Simulation summary

Task: estimate the r2SCAN+U result for Ce$_4$SiBr$_6$ [Pbam, No. 55].
Answer: density of states at the Fermi energy 0.31 per eV per atom

Q: What does r²SCAN give for ScCrCo2Sb2 [Pmn21]?
A: The Sb 5s orbital occupancy per atom is 1.6, the occupied Sb 5s band center relative to the Fermi level is -9.99 eV, the Sb 5p orbital occupancy per atom is 3.8 and the occupied Sb 5p band center relative to the Fermi level is -3.48 eV.